the aqueous cleavage of the Sn-O bond of Sn(CH3)(OH)2-OSn(OH)2CH3 (a cluster model of a tin-oxo resist) by HF2⁻ (3 further explicit waters, etchant at 1 mol/L, a path on which the metal first binds the new group) was studied in LC-ωPBE-D3(BJ)/SMD//B3LYP-D4 (remark: this method missed its lab check; in ωB97M-V/SMD it lies below a neighboring minimum, so is no barrier from that side; includes the metal's uptake of water; the metal may hold too few waters; forms with a further bridge, which can be much lower, were left out), where its ΔG at 25 °C from the separated reactants to the first transition state (Sn–F bond formation with hydrogen transfer) equals 5.7 kJ/mol.

Si-O bond breaking by H2O, with assistance from H3PO4, in the water-solvated Si(OSiH3)(OH)2-OH cluster model of SiO2 (3 additional explicit H₂O, etchant at 1 mol L⁻¹, associative reaction path) was studied in ωB97M-V/SMD//B3LYP-D4 (remark: this method missed its lab check; in ωB97M-V/SMD it lies below a neighboring minimum, so is no barrier from that side), where its ΔG at 25 °C from the separated reactants to the first transition state (Si–O bond formation with hydrogen transfer) equals 69.2 kJ/mol and its G_rel of the second TS (Si–O bond rupture with 2 H transfers, 25 °C, isolated reactants = 0) equals 79.0 kJ/mol.

the wet-etch step in which aqueous HF2⁻ breaks the Si-O bond of the SiO2 cluster model SiF3-OSiH3 (2 additional explicit H₂O, etchant at 1 mol L⁻¹, associative reaction path) was studied in r2SCAN-D4/SMD//B3LYP-D4 (remark: this method missed its lab check; no saddle was found, so a constrained structure stands in for it), where its G(TS1) − G(separated reactants) for Si–F formation at 25 °C equals 23.7 kJ/mol.

the wet-etch step in which aqueous OH⁻ breaks the Ga-As bond of the GaAs cluster model Ga(OH)2(H2O)-AsH2 (without additional explicit water molecules, etchant 1 mol L⁻¹, hydrolysis route) was studied in LC-ωPBE-D3(BJ)/SMD//B3LYP-D4 (remark: this method missed its lab check; includes the metal's uptake of water; the metal may hold too few waters; with so few waters the separated reactants lie too high, so the etchant seems too reactive), where its Gibbs free energy of the first transition state (Ga-O bond formation and Ga-As bond cleavage) relative to the separated reactants at 25 °C equals 6.9 kJ/mol.